Compound & System & Functional & Remark & Result \\
\hline
thermal ALD of Ni2Si on Ni-terminated δ-Ni2Si(100) (axes b < a < c) from Ni(dmap)2, then SiH2Cl2 & doses: 10 Pa for 2 s then 100 Pa for 10 s, with 5 s purges, dmap: 1-dimethylamino-2-propoxide & a mean-field microkinetic model on optB88-vdW//rev-vdW-DF2 (worse than guessing on published processes) & this model missed its lab check; growth from the precursor alone may be false; the model has no sink for the precursor's carbon, so any that stays limits growth; some by-products' volatility is assumed; self-limited growth, off the film's composition, with solid SiC favoured; the amount may depend on the film's assumed reach & net Ni growth per cycle at 300 °C 4.1 atoms/nm²; net Si growth per cycle at 300 °C 7.3 atoms/nm² \\
thermal ALD cycle for NiSi2 on the Si-terminated (111) face of NiSi2 (first half-cycle Ni(acac)2, second half-cycle Si3H8) & doses: 10 Pa for 2 s then 100 Pa for 10 s, with 5 s purges, acac: acetylacetonate & a mean-field microkinetic model on RPBE//rev-vdW-DF2 (worse than guessing on published processes) & this model missed its lab check; the model has no sink for the precursor's carbon, so any that stays limits growth; saturation is unsure, as dense layers rebuild the surface; no growth of NiSi2; that may be false, as this functional puts deposition too far uphill & net Ni growth per cycle at 100 °C 0.00 atoms/nm²; net Si growth per cycle at 100 °C 0.00 atoms/nm²; net Ni growth per cycle at 200 °C 0.00 atoms/nm²; net Si growth per cycle at 200 °C 0.00 atoms/nm²; net Ni growth per cycle at 300 °C 0.00 atoms/nm²; net Si growth per cycle at 300 °C 0.00 atoms/nm² \\
NiSi-on-NiSi(111) thermal ALD (Ni/Si-terminated starting surface, Ni(CO)4 pulse, then SiHCl3 pulse, then H2 pulse) & doses: 10 Pa for 2 s then 100 Pa for 10 s then 100 Pa for 10 s, with 5 s purges & a mean-field microkinetic model on rev-vdW-DF2 (worse than guessing on published processes) & this model missed its lab check; growth from the precursor alone may be false; the model has no sink for the precursor's carbon, so any that stays limits growth; no growth of NiSi, with solid C favoured; that may be false, as this functional puts deposition too far uphill; not yet steady & net Ni growth per cycle at 100 °C 0.00 atoms/nm²; net Si growth per cycle at 100 °C 0.0077 atoms/nm²; net Ni growth per cycle at 200 °C 0.0068 atoms/nm²; net Si growth per cycle at 200 °C 0.00 atoms/nm² \\